DFT results

gaseous InMe2(SMe) by PBE0-D3(BJ) → distance from the central In to the ligand C atom 2.151 Å, distance from the central In to the ligand S atom 2.401 Å, intrinsic atomic orbital (IAO) charge of the central In atom 0.88 e, net atomic charge of the central indium atom by Bader partitioning 1.23 e
amorphous Si3N4 with surface densities of 4.3 NH2 and 4.3 NH per nm², reaction N-H* + ZrCp(NMe2)3 → N-Zr(C5H5)(NMe2)2* + HNMe2 (ZrCp(NMe2)3 = (cyclopentadienyl)tris(dimethylamido)zirconium), 1.16 nm² cell by r2SCAN+rVV10 (remark: one patch of a glass that a learned potential made; the slab has a lower form) → qB(reacting H, TS) from Bader charge analysis 0.47 e, qB(reacting Zr, TS) from Bader charge analysis 2.32 e
a-InGaO (In:Ga = 3:1), O atom (bonded to 4 In at 2.11 to 2.32 Å), defect-free, quenched sample 1 by r2SCAN with semicore states (remark: such values missed their lab check; a learned potential made the glass) → C_Q(¹⁷O) -3.56 MHz
elementary step AlH(CH3)I* → AlH(CH3)* + I* on the Al-terminated (110) surface of γ-TiAl by optB88-vdW//rev-vdW-DF2 (remark: this method puts whole depositions too far uphill) → ΔE_rxn (species adsorbed separately) 0.05 eV
exchange reaction PtCl2(CO)2(g) + AlI3(g) → PtClI(CO)2(g) + AlClI2(g) by transition-state theory with Eckart tunneling on ωB97M-V//ωB97X-D3(BJ) (remark: not checked against measurements; overstated, as the saddle lies below the reactants) → log10 of the per-collision reaction probability at 100 °C in the high-pressure limit 0.0, log10 of the per-collision reaction probability at 200 °C in the high-pressure limit 0.0, log10 of the per-collision reaction probability at 300 °C in the high-pressure limit -0.5, log10 of the per-collision reaction probability at 400 °C in the high-pressure limit -1.2
Al2O3 on In3GaZn2O8 (both amorphous), O atom (bonded to 2 Al at 1.72 to 1.83 Å and 1 Zn at 1.92 Å; 0.6 Å into the amorphous Al2O3 from the interface) in a stack by HSE06 hybrid DFT (remark: one small model of the interface) → q_IAO(O) in the ground state -1.04 e
N at the Mo(110)/TiN(001) coincidence interface, one solute atom per 0.84 nm², matched at 12:10 surface cells, rotated by 26.2°, TiN strained by -1.9% and -4.1% by r2SCAN meta-GGA (remark: not checked against measurements; an idealized interface, with no sites tried inside the TiN) → segregation energy from interstitial solution in bulk molybdenum to the energetically most favourable site (negative if bound) -2.32 eV
Al2Pt (Fm-3m), Al_i, in an open site, not as a dumbbell, lowest such form found by RPBE + dilute-defect thermodynamics (remark: not checked against measurements) → apparent defect formation energy at 300 °C, stoichiometric composition 0.57 eV, Arrhenius formation energy at 300 °C in Al-rich material (0.2 at.% excess Al) 0.18 eV, Arrhenius formation energy at 300 °C in Pt-rich material (0.2 at.% excess Pt) 0.86 eV
isolated neutral He–Sb atom pair, lowest electronic state found, relative to the separate atoms by scalar-relativistic LDA (remark: not checked against measurements) → two-body interaction energy at 0.1 Å separation 6845.9 eV, two-body interaction energy at 0.125 Å separation 4728.0 eV, two-body interaction energy at 0.15 Å separation 3448.1 eV, two-body interaction energy at 0.2 Å separation 2055.4 eV, two-body interaction energy at 0.25 Å separation 1329.2 eV, two-body interaction energy at 0.3 Å separation 890.5 eV
monoclinic P21/c ZrO2 co-doped with Sc (9.38%) and V (9.38%) on the cation sublattice, stress-free, one quasi-random Zr26Sc3V3O64 cell by r2SCAN meta-GGA → tr(ε^S)/3 (static, relative) 22.9, lowest principal clamped static permittivity ε^S 17.4, intermediate principal clamped static permittivity ε^S 24.2, maximum principal static dielectric constant, strain-clamped 27.2
substitutional Ni on one Al site 1.1 Å below the Al-terminated Al3Ti(110) surface by rev-vdW-DF2 (remark: this method missed its lab check on pure metals) → formation energy of substitutional Ni with respect to elemental solid Al and ferromagnetic bulk Ni 0.62 eV, segregation energy E_seg with respect to the same type of site at a depth of 4.0 Å (negative if this site is favoured) -0.31 eV
Ru(0001) (clean surface), reaction [C6H5N]H* + AlEt3 → [C6H5N]AlEt2* + C2H6 (AlEt3 = triethylaluminium) at a full inhibitor layer of aniline (bound by aniline → C6H6N* + ½ H2; 1.9 per nm²), 1.57 nm² cell by optB88-vdW//r2SCAN+rVV10 (remark: not checked against measurements; a higher saddle may lie on the way) → transition-state energy referenced to the reactants at infinite separation -0.69 eV, transition-state energy relative to the adsorbed state 1.10 eV
cubic InP (F-43m), Li_i, charge +1 by r2SCAN meta-GGA → isotropic on-site force constant of Li 2.6 eV/Å²
low-density a-InGaZnO4 (ρ = 5.53 g/cm³), O atom (neighbours Ga at 1.81 Å (which has 4 O), Zn at 2.11 Å (4 O), In at 2.24 Å (4 O), In at 2.49 Å (5 O); 2.14 Å from the defect) at an O vacancy (charge +2; the missing O was bonded to 2 In and 1 Ga; nearest metals In at 2.2 Å, Ga at 2.3 Å, In at 2.4 Å, In at 3.3 Å and Ga at 3.6 Å) by r2SCAN meta-GGA (remark: not checked against measurements; a learned potential made the glass; without the cell's charged background, about 0.2 eV higher per unit of positive charge; with the core hole its sign may differ) → initial-state oxygen 1s core-electron binding energy minus its mean value in the film without defects 1.22 eV, initial-state chemical shift of the O 1s XPS binding energy from the same atom's defect-free value 1.22 eV
the aqueous cleavage of the Si-C bond of SiF3-CH3 (a cluster model of a low-k organosilicate) by OH⁻, 6 further explicit waters, etchant at 1 mol/L, associative path by r2SCAN-D4/SMD//B3LYP-D4 (remark: this method missed its lab check) → activation free energy at 25 °C (largest rise from the reactants or any earlier minimum) 125.2 kJ/mol, common logarithm of the transition-state theory (TST) rate per bond per second in 1 molar etchant at 25 °C -9.1
aqueous oxidation of the Si-C bond of SiF3-CH3 (a cluster model of a low-k organosilicate) by H2O2 with F⁻, 3 further explicit waters, etchant at 1 mol/L, its parts already together, multistep oxidation by PBE0-D3(BJ)/SMD//B3LYP-D4 (remark: this method missed its lab check) → Gibbs free energy barrier at 25 °C (largest rise from the reactants or any preceding minimum, including off-path minima) 128.1 kJ/mol, log10 of the per-bond transition state theory rate in s⁻¹ at 25 °C with 1 M preformed etchant complex -9.6
aqueous equilibrium [ReO3(OH)(H2O)] + Cl⁻ + H⁺ ⇌ [ReO3Cl(H2O)2] by ωB97M-V/SMD//B3LYP-D4 with 12 explicit outer waters (remark: not checked against measurements, and ωB97M-V/SMD's mean absolute error on binding constants is 1.8 log units; a species may have a lower form) → log10 equilibrium constant (25 °C) -3.0, ΔrG° at 25 °C 16.9 kJ/mol
surface reaction CHC_ads → CH_ads + C_ads over Rh(211) by rev-vdW-DF2 (remark: this method missed its lab check) → forward barrier Ea,fwd, referenced to the adsorbed reactant 1.45 eV
gas-phase dissociative ionization e⁻ + Sn(tBu)(NMe2)3 → Sn(NMe2)3 + tBu⁺ + 2 e⁻ by ωB97M-V//ωB97X-D3(BJ) (remark: not checked against measurements) → minimum energy thermochemically required for the reaction at 0 K 8.91 eV
beta-Ga2O3 (C2/m), (C_O–N_O) defect complex, charge -1, at a 3-fold site of O, C1 but nearly Cs symmetry, local vibrational mode: the highest of 2 by r2SCAN meta-GGA (remark: its lab check passed, but had no case like this; may lie within the host's longitudinal optical band) → isotopic shift in harmonic frequency on replacing the defect's ¹⁴N with ¹⁵N -3.5 cm^-1
OH⁻ attack on a Si(OH)2F-OSiH3 cluster representing SiO2 with Si–O bond rupture in aqueous medium, 1 further explicit water, etchant at 1 mol/L, associative path by r2SCAN-D4/SMD//B3LYP-D4 (remark: this method missed its lab check; the change with temperature is unreliable; with so few waters the separated reactants lie too high, so the etchant seems too reactive) → common logarithm of the transition-state theory (TST) rate per bond per second in 1 molar etchant at 80 °C 5.6
F_O defect in a-In-Ga-O (In/Ga = 1/2), at an O site originally bonded to Ga at 1.86 Å, Ga at 1.87 Å, Ga at 2.06 Å, Fermi level at the conduction band minimum, against ½F2 and ½O2 by r2SCAN meta-GGA (remark: a learned potential made the glass; not checked against measurements; one site in one model; includes a lasting rearrangement of the glass) → charged-state formation energy (q = -1) 1.43 eV
rock-salt Al0.67Sc0.33N with 18.8% Si substitution and 6.25% compensating cation vacancies (both per cation site), stress-free, one quasi-random Al20Sc16Si9N48 cell by r2SCAN+rVV10 → effective coordination number (ECN) of N 4.6, average bond distance of N to its bonded neighbors 2.016 Å
α-quartz O2Si, Al_Si, charge +1, spin 1, about C2 symmetry, nucleus: O with 1 Si at 1.69 Å and 1 Al at 1.80 Å, with the most spin, mean of 2 alike by HSE06 hybrid DFT (remark: HSE06, which gave the structure, may spread the hole too far) → integrated p spin density inside the atomic PAW sphere 0.597 electrons